{"formula": "Ag2GeSTe2", "sg": "Cmc21", "xc": "LAK", "formation energy [eV/atom]": -0.18}
{"formula": "Mn5Ru", "sg": "Amm2", "xc": "r2SCAN+rVV10", "volume [Å³/atom]": 10.9}
{"formula": "Hf2Al2BaO8", "sg": "P-3", "xc": "evGW0@PBEsol", "theoretical min. direct gap [eV]": 6.585}
{"formula": "Mg2Sr2SiGe", "sg": "P4mm", "xc": "r2SCAN", "lattice parameter a [Å]": 4.544, "c-axis lattice parameter [Å]": 7.552, "density ρ [g/cm3]": 3.456, "average nearest-neighbor distance ⟨dNN⟩ [Å]": 2.979}
{"formula": "Zr2TiS2Se4", "sg": "P3m1", "case": "+2% biaxial strain in the (0001) plane", "xc": "HSE06+D3(BJ)", "theoretical min. direct gap [eV]": 0.954}
{"formula": "SrCaFeGeO6", "sg": "F-43m", "case": "on the lattice of SrCaFeSnO6", "xc": "HSE06", "net magnetic moment μ [μB per atom]": 0.42}
{"formula": "HgLi2SiS2Se2", "sg": "Fmm2", "xc": "SevenNet-0+D3(BJ) (machine-learned potential)", "lowest optical-branch frequency at the BZ center (negative for an imaginary mode) [cm-1]": 35.13}
{"formula": "Zr4C3P", "sg": "R-3m", "xc": "LDA", "formation energy [eV/atom]": -1.06}
{"formula": "Cr5B3", "sg": "I4/mcm", "xc": "WC", "average DOS within approximately ±0.4 eV of the Fermi level [states/eV per atom]": 0.810}
{"formula": "Zn4CdSeTe4", "sg": "Imm2", "xc": "PBEsol", "formation energy [eV/atom]": -0.44}
{"formula": "TaZn7", "sg": "Fm-3m", "xc": "PBEsol", "lattice parameter a [Å]": 7.762, "density ρ [g/cm3]": 9.070, "average nearest-neighbor distance ⟨dNN⟩ [Å]": 2.744}
{"formula": "Ga4Pt2CoCa", "sg": "R-3m", "xc": "r2SCAN", "net magnetic moment μ [μB per atom]": 0.15}
{"formula": "Ta3SnSi", "sg": "Cmmm", "xc": "LDA", "remark": "doubtful: it includes the strain energy of another functional's geometry", "formation energy [eV/atom]": -0.15}
{"formula": "EuI3O9", "sg": "P21/c", "xc": "r2SCAN", "bulk elastic modulus [GPa]": 37}
{"formula": "platinum disulphide", "sg": "P21/c", "xc": "rev-vdW-DF2", "theoretical VBM–CBM gap [eV]": 1.32, "experimental value": "PtS2 (P-3m1): band gap = 0.95 eV (layer-type structure)"}
{"formula": "Cu7Ni3", "sg": "Cm", "xc": "LDA", "average DOS within approximately ±0.2 eV of the Fermi level [states/eV per atom]": 0.622}
{"formula": "carbon bisulfide", "sg": "P42/mnm", "xc": "optPBE-vdW", "remark": "doubtful", "directionally averaged hole effective mass (harmonic mean) [mₑ]": 1.028}
{"formula": "Ni3SbI3", "sg": "Pm", "xc": "PBEsol", "volume [Å³/atom]": 23.9}
{"formula": "ZrCo3", "sg": "Pm-3m", "xc": "r2SCAN", "largest atomic spin magnetic moment [μB]": 1.169}
{"formula": "PbGeSi", "sg": "P-3m1", "case": "under biaxial strain of -1.2% in the (0001) plane", "xc": "mTASK", "average DOS within approximately ±0.2 eV of the Fermi level [states/eV per atom]": 0.337}
{"formula": "Sr3NiO4", "sg": "Pm-3m", "xc": "TASK", "remark": "not the ground state", "net magnetic moment μ [μB per atom]": 0.25}
{"formula": "Al4CoCe", "sg": "Cmcm", "xc": "PBEsol", "density ρ [g/cm3]": 4.964, "average nearest-neighbor distance ⟨dNN⟩ [Å]": 2.543, "lattice parameter a [Å]": 4.041, "cell parameter along the b axis [Å]": 15.39, "c-axis lattice parameter [Å]": 6.604, "mean distance between the cerium site and the 15 closest atoms [Å]": 3.157}
{"formula": "MnFeGe", "sg": "Pmmn", "xc": "HSE06", "net magnetic moment μ [μB per atom]": 1.96}
{"formula": "TaRuCa2O6", "sg": "C2/m", "xc": "PBEsol", "volume [Å³/atom]": 11.7}
{"formula": "TiBaH4", "sg": "R-3m", "xc": "MACE-MPA-0 (machine-learned potential)", "volume [Å³/atom]": 12.0}
{"formula": "Zn7Se5Te2", "sg": "R3m", "xc": "r2SCAN", "lattice parameter a [Å]": 4.101, "c-axis lattice parameter [Å]": 70.23, "density ρ [g/cm3]": 5.395, "average nearest-neighbor distance ⟨dNN⟩ [Å]": 2.476}
{"formula": "TaZr5", "sg": "P-62m", "case": "fixed Ti5Ta cell", "xc": "PBEsol", "average DOS within approximately ±0.2 eV of the Fermi level [states/eV per atom]": 1.159}
{"formula": "Na2Li2MgZnTe4", "sg": "Cm", "case": "+1.2% uniaxial strain along [010]", "xc": "r2SCAN+rVV10", "directionally averaged hole effective mass (harmonic mean) [mₑ]": 0.584, "strain energy [meV per atom]": 0.552, "uniaxial stress (tension positive) [GPa]": 0.548}
{"formula": "LaIrCoO6", "sg": "P312", "xc": "MACE-MPA-0 (machine-learned potential)", "modulus of rigidity (Hill average) [GPa]": 37.47, "isotropic Young's modulus in the Voigt–Reuss–Hill (VRH) scheme [GPa]": 101.6, "c11 [GPa]": 172.1, "c12 [GPa]": 93.43, "c13 [GPa]": 90.14, "c33 [GPa]": 164.0}
{"formula": "IrReMoGe", "sg": "F-43m", "case": "fixed MoMnIrGe cell", "xc": "PET-OMat-S (machine-learned potential)", "modulus of rigidity (Hill average) [GPa]": 25.76, "isotropic Young's modulus in the Voigt–Reuss–Hill (VRH) scheme [GPa]": 75.35, "c11 [GPa]": 345.1, "c12 [GPa]": 330.9, "c44 [GPa]": 56.23, "isotropic Poisson ratio (VRH)": 0.463}
{"formula": "ZnInCaSi2", "sg": "I-4m2", "xc": "mBEEF", "volume [Å³/atom]": 20.9}
{"formula": "silicon(IV) selenide", "sg": "P21/c", "case": "fixed SiS2 cell", "xc": "r2SCAN", "average nearest-neighbor distance ⟨dNN⟩ [Å]": 2.260, "mean distance between the selenium site and the 2 closest atoms [Å]": 2.262}